Calculated properties

Within transition-state theory on rev-vdW-DF2//r2SCAN+rVV10, bis(ethylcyclopentadienyl)ruthenium adsorbed on a full inhibitor layer of methanesulfonic acid (bound by MeSO3H + NH2* → CH3SO3* + NH3; 3.4 per nm²), less one molecule per cell, on amorphous Si3N4 with surface densities of 4.3 NH2 and 4.3 NH per nm² (lateral cell area: 1.16 nm²) (remark: not checked against measurements; one patch of a glass that a learned potential made; the slab has a lower form; with estimated vibrations) is found to have a molecular desorption activation energy from the local Arrhenius slope at 250 °C of 0.67 eV, a decadic logarithm of the molecular desorption rate constant in s⁻¹ at 150 °C of 10.2, a decadic logarithm of the molecular desorption rate constant in s⁻¹ at 250 °C of 11.8 and a decadic logarithm of the molecular desorption rate constant in s⁻¹ at 350 °C of 12.8. Within transition-state theory on RPBE with PBEsol's prefactor, an isolated Rh adatom at an Bi-alloyed A-type step edge on Rh(111) (Bi in alternate edge sites) (remark: the same calculation in r2SCAN+rVV10 missed its lab check on barriers; the adatom is metastable, as it's lower once it enters or rearranges the surface; the added element's arrangement is assumed) is found to have an interlayer mass-transport rate per path, hopping mechanism, downward, at 25 °C of 7.7e-06 s⁻¹, an interlayer mass-transport rate per path, hopping mechanism, downward, at 100 °C of 0.024 s⁻¹, an interlayer mass-transport rate per path, hopping mechanism, downward, at 250 °C of 230 s⁻¹ and an interlayer mass-transport rate per path, hopping mechanism, downward, at 400 °C of 37000 s⁻¹. 2L MoSe2 (3R, AbA/BcB) (sites labeled bottom to top, uppercase for anions, external vertical field D/ε0, upward taken as positive, frozen geometry, potential in the vacuum above minus that below, external linear potential removed) was studied in HSE06 on r2SCAN+rVV10 geometries (remark: not checked against measurements), where its ΔV at D/ε0 = -2 V/nm equals -2255.7 mV, its ΔV at D/ε0 = 0 V/nm equals -46.4 mV and its ΔV at D/ε0 = 2 V/nm equals 2162.8 mV. A B atom (bonded to 3 F, and to O of the surface) of intact adsorbed BF3 on dried amorphous SiO2 surface with strained, exposed Si and a free OH density of 1.4 nm⁻² (adsorbed at an areal density of 0.69/nm²) was studied in r2SCAN ΔSCF on r2SCAN+rVV10 geometries (remark: its lab check passed, but had no case like this; one small patch, and a learned potential made the glass; the surface is metastable, as it has a lower form; at best metastable, as a reacted form is lower), where its binding energy Eb of the boron 1s level with respect to the vacuum level of the surface without adsorbates (calibrated to one measured line) equals 199.63 eV. Within DFT (r2SCAN), an O atom (of a hydroxyl; neighbours Ga at 2.01 Å (which has 5 O), Zn at 2.05 Å (5 O), Ga at 2.14 Å (5 O); H at 1.000 Å; 1.0 Å from the defect) at interstitial H (charge -1; as a hydroxyl; nearest metals Zn at 2.5 Å, Ga at 2.5 Å, Ga at 2.6 Å, Ga at 2.8 Å and Ga at 3.2 Å) in amorphous In-Ga-Zn-O (In:Ga:Zn = 2:3:1) (remark: not checked against measurements; a learned potential made the glass; metals trap two of the electrons, and in HSE06 such forms are almost never as stable as charge +1; without the cell's charged background, about 0.2 eV higher per unit of positive charge; with the core hole its sign may differ) is found to have an O 1s binding energy shift in the initial-state approximation, relative to the O mean in the pristine film of 0.77 eV and a ΔEB(O 1s, initial state) with respect to the same site in the defect-free cell of 1.19 eV. a two-atom system of uncharged N and Pb in free space (putative electronic ground state) was studied in scalar-relativistic r2SCAN, where its highest occupied molecular orbital (HOMO) energy at r = 1.8 Å equals -5.95 eV and its highest occupied molecular orbital (HOMO) energy at r = 2 Å equals -5.41 eV. ZrO2 (polar orthorhombic Pca2₁) doped with Mg on 3.12% of the cation sublattice and charge-balanced by vacancies on 1.56% of O sites (coherent with the (001) plane of the polar phase at -2% biaxial strain, in its own most stable orientation, one SQS supercell (Zr31MgO63)) was studied in r2SCAN+rVV10 (remark: not checked against measurements), where its energy relative to the polar orthorhombic Pca2_1 film equals -24.5 meV per formula unit. the reaction Mo(acac)* → Mo(CH3C(O)CC(CH3)O)* + H* on Mo(110) (acac: acetylacetonate) was studied in rev-vdW-DF2, where its carbon-hydrogen distance in the activated complex (bond being broken) equals 1.59 Å, its magnitude of the imaginary vibrational wavenumber at the saddle point, slab kept rigid equals 990 cm⁻¹, its Bader charge on the adsorbate in the transition state (net) equals -1.30 e and its ZPE(TS) − ZPE(reactant state) equals -0.12 eV.